Calculations on an O atom (bonded to 3 Ga at 1.85 to 1.92 Å) (the lower in coupling of 2 such) in amorphous Ga2O3 (defect-free, quenched sample 6) with r2SCAN (remark: such values missed their lab check; a learned potential made the glass) yield a ¹⁷O quadrupole coupling constant (C_Q) of 5.46 MHz and a quadrupolar asymmetry of 0.27.
Calculations on an In atom (bonded to 6 O; to 5 O without the defect; 3.96 Å from the defect) at interstitial H (charge +1; as a hydroxyl; nearest metals Ga at 2.5 Å, In at 2.6 Å, Ga at 2.6 Å, Ga at 2.7 Å and In at 2.8 Å) in amorphous InGaO_x (In/Ga = 1/5) with LAK on r2SCAN geometries (remark: such values missed their lab check, which had only other elements; a learned potential made the glass) yield a ¹¹⁵In NQCC (C_Q) of 272 MHz.
Calculations on an H atom (neighbours Zn at 1.63 Å (which has 3 O), Ga at 1.87 Å (4 O); nearest O at 2.45 and 2.45 Å) at interstitial H (charge -1; as H on metal; nearest metals Zn at 1.6 Å, Ga at 1.9 Å, Ga at 2.9 Å, Ga at 2.9 Å and Ga at 3.0 Å) in amorphous GaZnO_x (Ga/Zn = 2/1) with LAK on r2SCAN geometries (remark: such values missed their lab check, which had only other elements; a learned potential made the glass; usually not the lowest form at this charge; the sign means little, as η is near 1) yield a quadrupolar coupling C_Q(²H) of 0.044 MHz and a quadrupolar asymmetry of 0.89.
With HSE06 on r2SCAN geometries, we obtain for a Zn atom (bonded to 5 O; 3.72 Å from the defect) at interstitial H (charge -1; as H on metal; nearest metals Zn at 1.6 Å, Zn at 1.8 Å, Zn at 2.2 Å, Zn at 3.3 Å and Zn at 3.3 Å) in amorphous InZnO_x (In/Zn = 1/5) (remark: such values missed their lab check; a learned potential made the glass; usually not the lowest form at this charge; includes a lasting rearrangement of the glass) a ⁶⁷Zn quadrupole coupling constant (C_Q) of 10.1 MHz.
Calculations on the recoil ejection of HfF3 from the surface of monoclinic HfO2(001) fluorinated with 7.6 bridging F per nm², then with O replaced by 2 F at a density of 0.9 per nm² (outward-normal kick to the whole HfF3 group incl. shared ligands, 4 Hf-O and 3 F-Hf bonds to the surface, Hf 2.30 Å below the highest atom, 1.06 nm² cell, 0 K, one trajectory, 23.94 eV recoil, departing fragment = kicked atoms plus ligands that stayed on them, minus any that broke away) with r2SCAN molecular dynamics (remark: may be off, as the trajectory didn't conserve energy well) yield a m_sph of the departing fragment at t = 13.29 fs of 0.00 μ_B, a m_sph of the departing fragment at t = 26.16 fs of 0.00 μ_B, a m_sph of the departing fragment at t = 39.89 fs of 0.00 μ_B, a m_sph of the departing fragment at t = 54.9 fs of 0.00 μ_B, a m_sph of the departing fragment at t = 72.59 fs of 0.00 μ_B and a m_sph of the departing fragment at t = 90.39 fs of 0.00 μ_B.
With ωB97M-V//ωB97X-D3(BJ), we obtain for the ligand redistribution TaH3F2(g) + AlH3(g) → TaH4F(g) + AlH2F(g) (remark: not checked against measurements) a molar reaction enthalpy ΔrH at T = 298 K of 42.6 kJ/mol, a Gibbs free energy of reaction at 100 °C and 1 bar of 32.1 kJ/mol, a Gibbs free energy of reaction at 200 °C and 1 bar of 29.3 kJ/mol, a Gibbs free energy of reaction at 300 °C and 1 bar of 26.4 kJ/mol and a Gibbs free energy of reaction at 400 °C and 1 bar of 23.5 kJ/mol.
Calculations on TaAl3 (I4/mmm, #139) (D0₂₂ structure, uniaxial compression along [110], other stresses relaxed) with r2SCAN yield a stored elastic energy at 0.8% strain in compression of 1.0 meV/atom, a stored elastic energy at 2% strain in compression of 6.6 meV/atom, a stored elastic energy at 4% strain in compression of 28.4 meV/atom, a stored elastic energy at 6% strain in compression of 68.1 meV/atom, a stored elastic energy at 8% strain in compression of 129.2 meV/atom and a stored elastic energy at 10% strain in compression of 215.6 meV/atom.
With r2SCAN, we obtain for a free-standing 1.58 nm diameter [110] nanowire of NbP (I41md, #109) (58 atoms/cell, cell formula Nb29P29) (remark: partly reconstructed from the ideal cut; magnetic here, unlike the bulk, perhaps spuriously; functionals differ widely on its moments) a maximum atomic magnetic moment of 1.16 μ_B, a minimum local magnetic moment (negative if antiparallel to the largest) of -0.06 μ_B and a net total of the atom-resolved magnetic moments (58-atom cell) of 4.99 μ_B.
Calculations on the reaction O-SiH2(NEt2)* + NH3 → O-SiH(NH2)(NEt2)* + H2 (co-reactant's ligand exchange; following O-H* + SiH2(NEt2)2 → O-SiH2(NEt2)* + HNEt2; the grafted Si is bonded to one O of the surface) on α-cristobalite SiO2(101) with a single-silanol surface concentration of 4.9 × 10¹⁴ cm⁻² (1.63 nm² supercell) with transition-state theory on r2SCAN+rVV10 (remark: this method missed its lab check on barriers; a higher saddle may lie on the way) yield a base-10 log of the elementary-step rate constant, in s⁻¹, from the adsorbed initial state at 300 °C of 0.6 and a base-10 log of the elementary-step rate constant, in s⁻¹, from the adsorbed initial state at 400 °C of 2.2.
Calculations on the reactant complex of the gas-phase silylation MoO2(acac)2 + SiHCl3 → MoO2(SiCl3)(acac) + Hacac (singlet; Hacac: acetylacetone (enol), acac: acetylacetonate) with ωB97X-D3(BJ) yield a Mo–O separation for the bond that undergoes scission in the reaction of 2.00 Å, a MBO(Mo–O) for the bond broken during the reaction of 0.96, a H–Si separation for the bond that undergoes scission in the reaction of 1.46 Å, a MBO(H–Si) for the bond broken during the reaction of 0.95, a molybdenum–silicon distance for the bond that the reaction forms of 4.34 Å and a Mayer bond order of the new Mo–Si bond made by the reaction of 0.00.
With TASK on r2SCAN geometries, we obtain for wurtzite-phase CdSe (P6_3mc) with an Cl concentration of 2.4×10²⁰ cm⁻³ (1.39% of the Se sites) (without spin-orbit coupling, r2SCAN+rVV10 cell size and shape kept as before doping, periodically spaced neutral dopants) (remark: the same calculation in HSE06 missed its lab check) a Fermi energy EF above the valence-band maximum (VBM) of 2.735 eV, an increase in the optical gap ΔEg,opt of 0.745 eV, an electron optical mass of 0.277 mₑ and a bare plasma energy of 1.10 eV.
Calculations on Re_4 cluster adsorbed on Mo(110) (energetically preferred 3D or upright adsorption geometry) with r2SCAN+rVV10 yield a shortest Re-Re distance in the cluster of 2.40 Å, a min. distance to a surface molybdenum atom of 2.44 Å, a Bader charge transfer from the cluster to the support (positive when the cluster loses electrons) of -0.94 e, a net Hirshfeld spin moment of the cluster of 0.0 μ_B and an E_adh (vs. isolated cluster at its as-adsorbed geometry, positive if bound) of 15.67 eV.
Calculations on S-substituted AlAs (F-43m, 3.12% S occupancy on the As site, 6.8×10²⁰ cm⁻³) (neutral dopants on a regular lattice, r2SCAN cell of the dopant-free crystal, SOC off) with r2SCAN (remark: not checked against measurements) yield a shift of the lowest split CBM level upon doping of -0.101 eV, an unfolded spectral weight of the lowest component of the split conduction band minimum of 30 %, a shift of the second-lowest split CBM level upon doping of -0.024 eV and a spectral weight of the second-lowest level of the split conduction band edge of 66 %.
With r2SCAN, we obtain for an O atom (bonded to 1 In, 1 Ga and 2 Zn; 3.76 Å from the defect) at interstitial H (charge +1; as a hydroxyl; nearest metals In at 2.5 Å, In at 2.6 Å, Ga at 2.6 Å, Zn at 2.7 Å and In at 2.7 Å) in amorphous In-Ga-Zn oxide (In:Ga:Zn = 2:1:3) (remark: not checked against measurements; a learned potential made the glass; without the cell's charged background, about 0.2 eV higher per unit of positive charge; with the core hole its sign may differ) an initial-state ΔBE(O 1s) vs. the O mean in the defect-free film of 0.61 eV and an initial-state contribution to the O 1s binding energy shift, referenced to the same atom with no defect present of 0.11 eV.
Calculations on the Mg-B pair (Mg_Al–B_Al) in AlN (defect charge +1, total spin 1, approximate point group Cs) with DD-PBE0 on HSE06 geometries yield a total aluminum spin population of 0.01 electrons, a total boron spin population of 0.00 electrons, a total magnesium spin population of 0.02 electrons and a total nitrogen spin population of 1.97 electrons.
Calculations on Zn hopping between interstitial positions in WC (P-6m2, #187) with r2SCAN (remark: not checked against measurements) yield a migration barrier within the (001) plane of 3.20 eV, an upper bound on the barrier to 3D long-range migration, Em of 5.67 eV and a dissolution energy of Zn at the rate-limiting saddle point (reference: bulk zinc) of 10.53 eV.
With r2SCAN ΔSCF on r2SCAN+rVV10 geometries, we obtain for a C atom (in a molecule with no bond to the surface; bonded to 3 H and N; one of 6 alike) of intact adsorbed HfCp(NMe2)3 on (OH + H)/Si(100)-(2×1) (one pair per dimer, all OH on one side of the row) (0.85 nm⁻² coverage) (remark: its lab check passed, but had no case like this; the surface is metastable, as it has a lower form) a C 1s core-level binding energy (CLBE, from the surface's pre-adsorption vacuum level, aligned to one measured peak) of 290.40 eV.
Calculations on an O atom (bonded to 2 In and 2 Ga; 3.56 Å from the defect) at an O vacancy holding one H (charge -1; as H on metal; the missing O was bonded to 3 In and 1 Ga; nearest metals Ga at 1.7 Å, In at 2.0 Å, In at 2.4 Å, In at 2.7 Å and In at 2.9 Å) in amorphous InGaO_x (In/Ga = 1/1) with r2SCAN (remark: such values missed their lab check; a learned potential made the glass; the structure isn't a minimum in HSE06; it may ionize in a larger cell; metals trap two of the electrons, and in HSE06 such forms are almost never as stable as charge +1; the sign means little, as η is near 1) yield a ¹⁷O quadrupole coupling constant (C_Q) of 1.94 MHz and a quadrupolar asymmetry of 1.
Calculations on La on Zr's site next to Sc on Zr's site in monoclinic ZrO2 (P21/c) (charge -1, spin 1/2, about C1 symmetry, nucleus: Sc with 7 O at 2.03 to 2.66 Å, part of the defect, 2.04 Å from the atom with the most spin) with r2SCAN on HSE06 geometries (remark: not checked against measurements; this charge is never the stable one) yield an eQV_zz/h at the ⁴⁵Sc nucleus of 13.2 MHz.
With r2SCAN, we obtain for an O atom (bonded to 4 Zn; 2.75 Å from the defect) at an O vacancy holding two H (charge +2; as one H on metal and a hydroxyl; the missing O was bonded to 1 Ga and 3 Zn; nearest metals Ga at 1.7 Å, Zn at 2.3 Å, Zn at 2.8 Å, Zn at 3.0 Å and Zn at 3.4 Å) in amorphous Ga-Zn oxide (Ga:Zn = 1:2) (remark: not checked against measurements; a learned potential made the glass; without the cell's charged background, about 0.2 eV higher per unit of positive charge; with the core hole its sign may differ) an initial-state ΔBE(O 1s) vs. the O mean in the defect-free film of -0.18 eV and an initial-state contribution to the O 1s binding energy shift, referenced to the same atom with no defect present of 0.26 eV.
With rev-vdW-DF2, we obtain for the reaction CuI(g) → Cu(s) + 1/2 I2(g) (remark: this method missed its lab check, putting depositions too far uphill) an electronic energy of reaction of -1.65 eV, a ΔG at 200 °C with each gas at 1 bar of -1.17 eV, a ΔG at 300 °C with each gas at 1 bar of -1.08 eV and a ΔG at 400 °C with each gas at 1 bar of -0.99 eV.
Calculations on P at an interstitial site in Si2CN4 (Aea2, #41) with DD-RSH-CAM (remark: a lower state may be missing; a charge may not be stable; this method missed its lab check) yield a (3+/2+) level relative to the valence band maximum of 1.88 eV, a (3+/2+) level's depth below the conduction band minimum of 5.58 eV, a (2+/+) level relative to the valence band maximum of 1.94 eV and a (2+/+) level's depth below the conduction band minimum of 5.52 eV.
Calculations on the Ta(CH3O)(CH3)4···Al(CH3O)(CH3)2 product complex formed by gas-phase ligand exchange between Ta(CH3O)2(CH3)3 and Al(CH3)3 (singlet state) with PBE0-D3(BJ)//ωB97X-D3(BJ) (remark: not checked against measurements) yield an enthalpy change from the free reactants at 298 K of -92.2 kJ/mol.
Calculations on V_O with added S near the a-SiO2/a-InGaZnO4 interface (3.3 Å deep in a-InGaZnO4, measured from interface 1) with HISS (remark: one site in one model; a metastable level in HSE06; the same calculation in HSE06 missed its lab check) yield an Et − Ev (+1/0), a-InGaZnO4 of 1.51 eV.